Simulation summary

Calculations on a Te_Si center in Si (1 × 10²⁰ cm⁻³ defects in the +1 charge state, 1 unpaired electron each, excluding scattering by free carriers) with r2SCAN + T-matrix and Boltzmann transport (remark: this method missed its lab check on dopants that give free carriers; leaves out scattering by the defect's spin or reorientation; sensitive to a small gap between the defect's levels) yield a κL (300 K, boundary MFP 20 nm) of 13.0 W/m-K, a κL (300 K, boundary MFP 100 nm) of 23.0 W/m-K and a κL (300 K, boundary MFP 1000 nm) of 32.4 W/m-K.
Calculations on C on O's site in wurtzite ZnO (P63mc) (neutral, 2 unpaired electrons, 1e20 defects/cm³, averaged over directions) with r2SCAN + T-matrix and Boltzmann transport (remark: this method missed its lab check; leaves out scattering by the defect's spin or reorientation; the change in the bonds probably reaches beyond the atoms calculated) yield a κL (300 K, boundary MFP 20 nm) of 10.0 W/m-K, a κL (300 K, boundary MFP 100 nm) of 18.4 W/m-K and a κL (300 K, boundary MFP 1000 nm) of 27.6 W/m-K.
Calculations on a Ta_C center in 4H-SiC (4H crystal with 1E20 cm-3 defects of charge +1, Ta sitting off the k-type C lattice site, carrier-phonon scattering omitted, orientation-averaged) with HSE06 (partly with r2SCAN force constants) + T-matrix and Boltzmann transport (remark: the same calculation in r2SCAN missed its lab check on dopants that give free carriers; the defect's scattering is probably a little low; from a small supercell, whose images affect the defect strongly) yield a lattice thermal conductivity at 300 K with defect scattering from force-constant changes only of 204 W/m-K.
Calculations on a vacancy on O's site in ZnInGaO4 (R3m) (ordered model, (1 Zn + 3 In)-coordinated O site, neutral, averaged over directions) with PBEsol (partly with r2SCAN force constants) + T-matrix and Boltzmann transport (remark: the same calculation in r2SCAN missed its lab check; the real, disordered material conducts heat much less well; a lower structure may have been missed; this charge state may not be the stable one) yield a lattice thermal conductivity (LTC) with 1 × 10^17 defects/cm^3 at T = 300 K of 23.2 W/m-K, a κph (T = 300 K, n_def = 1 × 10¹⁸ cm⁻³) of 22.9 W/m-K, a κL at 300 K with 1 × 10¹⁹ defects/cm³ of 21.1 W/m-K, a lattice thermal conductivity (LTC) with 1 × 10^20 defects/cm^3 at T = 300 K of 15.5 W/m-K and a phonon heat conductivity for 1 × 10²¹ defects per cubic centimeter at 300 K of 8.06 W/m-K.
With r2SCAN + T-matrix and Boltzmann transport, we obtain for interstitial H in zinc-blende GaP (F-43m) (charge -1, no free-carrier scattering) (remark: this method missed its lab check on dopants that give free carriers; the defect's scattering is probably a little low; may not be converged in the phonon mesh) a lattice thermal conductivity (LTC) with 1 × 10^17 defects/cm^3 at T = 300 K of 102 W/m-K, a κph (T = 300 K, n_def = 1 × 10¹⁸ cm⁻³) of 93.5 W/m-K, a κL at 300 K with 1 × 10¹⁹ defects/cm³ of 68.7 W/m-K, a lattice thermal conductivity (LTC) with 1 × 10^20 defects/cm^3 at T = 300 K of 38.2 W/m-K and a phonon heat conductivity for 1 × 10²¹ defects per cubic centimeter at 300 K of 18.1 W/m-K.
With HSE06 (partly with r2SCAN force constants) + T-matrix and Boltzmann transport, we obtain for a Mo_B center in c-BAs ([defect] = 1×10²⁰ cm⁻³, q = -1, ignoring scattering from mobile carriers) (remark: the same calculation in r2SCAN missed its lab check on dopants that give free carriers; from a small supercell, whose images affect the defect strongly) a κL (300 K, boundary MFP 20 nm) of 17.6 W/m-K, a κL (300 K, boundary MFP 100 nm) of 42.9 W/m-K and a κL (300 K, boundary MFP 1000 nm) of 76.6 W/m-K.
With r2SCAN + T-matrix and Boltzmann transport, we obtain for a Fᵢ center in c-BN ([defect] = 1×10²⁰ cm⁻³, q = -1, ignoring scattering from mobile carriers) (remark: this method missed its lab check on dopants that give free carriers; the defect's scattering is probably a little low) a κL (300 K, boundary MFP 20 nm) of 50.0 W/m-K, a κL (300 K, boundary MFP 100 nm) of 110 W/m-K and a κL (300 K, boundary MFP 1000 nm) of 196 W/m-K.
Calculations on a Mg_Al center in alpha-Al₂O₃ ([defect] = 1×10²⁰ cm⁻³, q = -1, ignoring scattering from mobile carriers) with HSE06 (partly with r2SCAN force constants) + T-matrix and Boltzmann transport (remark: the same calculation in r2SCAN missed its lab check on dopants that give free carriers; the defect's scattering is probably a little low) yield a κL (⊥ c, 300 K) of 35.4 W/m-K and a κph(300 K) along c of 37.1 W/m-K.
With r2SCAN + T-matrix and Boltzmann transport, we obtain for a vacant O lattice site in monoclinic ZrO₂ (P2₁/c, no. 14) (O site with CN = 4, defect charge +2, N_def = 1e20 cm⁻³, excl. free-carrier scattering, axis order a < b < c) (remark: this method missed its lab check on dopants that give free carriers; the defect's scattering is probably a little low; the host's anharmonic force constants fit less well than usual; a lower structure may have been missed; this charge state may not be the stable one) an a-axis phonon thermal conductivity at 300 K of 8.92 W/m-K, a phonon thermal conductivity in the b direction at 300 K of 10.1 W/m-K and a lattice thermal conductivity κL along c* at 300 K of 7.90 W/m-K.
With PBEsol (partly with r2SCAN force constants) + T-matrix and Boltzmann transport, we obtain for B on Ga's site in wurtzite GaN (P63mc) (neutral, 1e20 defects/cm³, averaged over directions) (remark: the same calculation in r2SCAN missed its lab check; from a small supercell, whose images affect the defect strongly) a κL (300 K, boundary MFP 20 nm) of 16.8 W/m-K, a κL (300 K, boundary MFP 100 nm) of 39.3 W/m-K and a κL (300 K, boundary MFP 1000 nm) of 82.6 W/m-K.
With PBEsol (partly with r2SCAN force constants) + T-matrix and Boltzmann transport, we obtain for a vacant Be lattice site in α-BeO (direction-averaged, q = -2, n_def = 1e20 cm⁻³, carrier-phonon scattering not included) (remark: the same calculation in r2SCAN missed its lab check on dopants that give free carriers; the defect's scattering is probably a little low; a lower structure may have been missed; this charge state may not be the stable one) a κL (300 K, boundary MFP 20 nm) of 42.6 W/m-K, a κL (300 K, boundary MFP 100 nm) of 90.0 W/m-K and a κL (300 K, boundary MFP 1000 nm) of 146 W/m-K.
Calculations on an Al_Hf center in monoclinic HfO₂ (direction-averaged, q = +1, n_def = 1e20 cm⁻³, carrier-phonon scattering not included) with r2SCAN + T-matrix and Boltzmann transport (remark: this method missed its lab check on dopants that give free carriers; the defect's scattering is probably a little low; the host's anharmonic force constants fit less well than usual) yield a κL (300 K, boundary MFP 20 nm) of 4.40 W/m-K, a κL (300 K, boundary MFP 100 nm) of 6.17 W/m-K and a κL (300 K, boundary MFP 1000 nm) of 8.16 W/m-K.
Calculations on a Hf_Sn center in rutile SnO₂ (P4₂/mnm, no. 136) (charge state 0, defect concentration 1×10²⁰ cm⁻³, orientational average) with PBEsol (partly with r2SCAN force constants) + T-matrix and Boltzmann transport (remark: the same calculation in r2SCAN missed its lab check) yield a κL (300 K, boundary MFP 20 nm) of 9.92 W/m-K, a κL (300 K, boundary MFP 100 nm) of 17.4 W/m-K and a κL (300 K, boundary MFP 1000 nm) of 25.8 W/m-K.
Calculations on a S_O center in beta-Ga₂O₃ (3-fold O site (2 Ga_oct neighbors), q = 0, n_def = 1e20 cm⁻³, isotropic average) with r2SCAN + T-matrix and Boltzmann transport (remark: this method missed its lab check) yield a κL (300 K, boundary MFP 20 nm) of 5.70 W/m-K, a κL (300 K, boundary MFP 100 nm) of 9.31 W/m-K and a κL (300 K, boundary MFP 1000 nm) of 14.3 W/m-K.
With r2SCAN + T-matrix and Boltzmann transport, we obtain for a Mg_Ge center in zinc-blende Ge₀.₅Si₀.₅ (modeled as ordered, q = -2 defects at 1E20/cm³, no phonon scattering by electrons or holes) (remark: this method missed its lab check on dopants that give free carriers; the change in the bonds probably reaches beyond the atoms calculated; the real, disordered material conducts heat much less well) a κL (300 K, boundary MFP 20 nm) of 7.78 W/m-K, a κL (300 K, boundary MFP 100 nm) of 16.1 W/m-K and a κL (300 K, boundary MFP 1000 nm) of 29.8 W/m-K.
With r2SCAN + T-matrix and Boltzmann transport, we obtain for a N_O center in MgO ([defect] = 1×10²⁰ cm⁻³, q = -1, ignoring scattering from mobile carriers) (remark: this method missed its lab check on dopants that give free carriers; the defect's scattering is probably a little low) a κL (300 K, boundary MFP 20 nm) of 18.6 W/m-K, a κL (300 K, boundary MFP 100 nm) of 30.9 W/m-K and a κL (300 K, boundary MFP 1000 nm) of 42.4 W/m-K.
With HSE06 (partly with r2SCAN force constants) + T-matrix and Boltzmann transport, we obtain for a Liᵢ center in InAs (q = +1, no scattering by free electrons or holes) (remark: the same calculation in r2SCAN missed its lab check on dopants that give free carriers; the defect's scattering is probably a little low) a lattice thermal conductivity (LTC) with 1 × 10^17 defects/cm^3 at T = 300 K of 27.3 W/m-K, a κph (T = 300 K, n_def = 1 × 10¹⁸ cm⁻³) of 27.2 W/m-K, a κL at 300 K with 1 × 10¹⁹ defects/cm³ of 26.6 W/m-K, a lattice thermal conductivity (LTC) with 1 × 10^20 defects/cm^3 at T = 300 K of 22.6 W/m-K and a phonon heat conductivity for 1 × 10²¹ defects per cubic centimeter at 300 K of 13.6 W/m-K.
With PBEsol (partly with r2SCAN force constants) + T-matrix and Boltzmann transport, we obtain for a La_In center in bixbyite In₂O₃ (In(C2) site, charge q = 0, n_def = 1e20 cm⁻³) (remark: the same calculation in r2SCAN missed its lab check) a lattice thermal conductivity κL at 300 K in the mass-only approximation for defect scattering of 12.7 W/m-K and a lattice thermal conductivity at 300 K with defect scattering from force-constant changes only of 11.7 W/m-K.
Calculations on a Cl_P center in InP ([defect] = 1×10²⁰ cm⁻³, q = +2, ignoring scattering from mobile carriers) with r2SCAN + T-matrix and Boltzmann transport (remark: this method missed its lab check on dopants that give free carriers; the defect's scattering is probably a little low) yield a lattice thermal conductivity at 300 K with defect scattering from force-constant changes only of 20.4 W/m-K.
With HSE06 (partly with r2SCAN force constants) + T-matrix and Boltzmann transport, we obtain for a Cl_C center in cubic diamond (C) (1 × 10^20 defects per cm^3, each with charge -1 and 2 unpaired electrons, no phonon scattering by free carriers) (remark: the same calculation in r2SCAN missed its lab check on dopants that give free carriers; leaves out scattering by the defect's spin or reorientation; from a small supercell, whose images affect the defect strongly) a κL (300 K, boundary MFP 20 nm) of 59.8 W/m-K, a κL (300 K, boundary MFP 100 nm) of 147 W/m-K and a κL (300 K, boundary MFP 1000 nm) of 277 W/m-K.
With HSE06 (partly with r2SCAN force constants) + T-matrix and Boltzmann transport, we obtain for S on As's site in zinc-blende AlAs (F-43m) (charge +1, no free-carrier scattering, 1e20 defects/cm³) (remark: the same calculation in r2SCAN missed its lab check on dopants that give free carriers) a lattice thermal conductivity κL at 300 K in the mass-only approximation for defect scattering of 66.9 W/m-K.
With r2SCAN + T-matrix and Boltzmann transport, we obtain for a Sr_Al center in AlN (-1 charge state, excluding phonon scattering by free carriers, isotropic average) (remark: this method missed its lab check on dopants that give free carriers; the defect's scattering is probably a little low) a lattice thermal conductivity (LTC) with 1 × 10^17 defects/cm^3 at T = 300 K of 341 W/m-K, a κph (T = 300 K, n_def = 1 × 10¹⁸ cm⁻³) of 322 W/m-K, a κL at 300 K with 1 × 10¹⁹ defects/cm³ of 249 W/m-K, a lattice thermal conductivity (LTC) with 1 × 10^20 defects/cm^3 at T = 300 K of 115 W/m-K and a phonon heat conductivity for 1 × 10²¹ defects per cubic centimeter at 300 K of 33.0 W/m-K.
With HSE06 (partly with r2SCAN force constants) + T-matrix and Boltzmann transport, we obtain for interstitial Mg in zinc-blende BP (F-43m) (charge +2, no free-carrier scattering, 1e20 defects/cm³) (remark: the same calculation in r2SCAN missed its lab check on dopants that give free carriers; from a small supercell, whose images affect the defect strongly) a phonon thermal conductivity at 300 K including only the defect's force-constant perturbation and not its mass of 319 W/m-K.
Calculations on a P_Ga center in GaSb (charge q = 0, n_def = 1×10²⁰ cm⁻³) with r2SCAN + T-matrix and Boltzmann transport (remark: this method missed its lab check; rough, as its electronic state depends on the k-points) yield a lattice thermal conductivity κL at 300 K in the mass-only approximation for defect scattering of 33.5 W/m-K and a lattice thermal conductivity at 300 K with defect scattering from force-constant changes only of 12.0 W/m-K.